Simulation summary

In$_{2}$SnTe$_{3}$ (space group Immm) was studied in r2SCAN+rVV10, where its formation energy equals -0.34 eV per atom.
Ti$_{4}$V$_{4}$Fe$_{14}$NiBeSi$_{8}$ (space group F$\bar{4}$3m) was studied in r²SCAN, where its formation energy equals -0.40 eV per atom.
Within HSE, CeSn$_{7}$O$_{16}$ (space group Fmmm) is found to have a formation energy of -1.85 eV per atom.
Within HSE06+D3, RaSnSeS2 (space group Pnma) is found to have a formation energy of -1.28 eV per atom.
Within r2SCAN+rVV10, NOF$_{3}$ (space group P6$_{3}$mc) is found to have a formation energy of -0.60 eV per atom.
Te$_{2}$O$_{5}$ (space group P2$_{1}$) was studied in HSE06+D3, where its formation energy equals -0.93 eV per atom.
InZrF$_{5}$ (space group Cmce) was studied in r²SCAN, where its formation energy equals -3.41 eV per atom.
Ba$_{3}$GaAl$_{5}$Si$_{2}$O$_{16}$ (space group P1) was studied in r²SCAN, where its formation energy equals -3.15 eV per atom.
KNi$_{2}$CoO$_{6}$ (space group C2/m) was studied in r2SCAN+U, where its formation energy equals -1.16 eV per atom.
Li$_{2}$Cu$_{7}$NbV$_{2}$Te$_{12}$ (space group Cmm2) was studied in r²SCAN, where its formation energy equals -0.39 eV per atom.
Ga$_{4}$Zr$_{3}$O$_{12}$ (space group P4/nbm) was studied in r²SCAN, where its formation energy equals -2.78 eV per atom.
Within r²SCAN, LiIn$_{4}$AlS$_{8}$ (space group F$\bar{4}$3m) is found to have a formation energy of -0.94 eV per atom.